First-principles data

MgCd2WO6 (R3, no. 146), at the lattice parameters of MgZn2WO6
functional: QSGW
theoretical band gap: 4.93 eV

PbSnSeTe (Amm2, no. 38), under biaxial strain of +2% in the (010) plane
functional: mTASK
theoretical band gap: 0.44 eV

KCO2H (Cmcm, no. 63)
functional: HSE
theoretical band gap: 6.03 eV

ordered Sn0.25Ge0.75Se (Pm, no. 6)
functional: N12-SX
theoretical band gap: 1.23 eV